Formula	Space group	Case	Theory	Magnetic moment [μB/atom]
(100) FeBaP surface	No. 129	film 5.7 angstroms in thickness	r2SCAN+SOC	0.86
VZr2Te6	No. 12	atomically thin sheet, 1L nanosheet	HSE06+D3(BJ)	0.20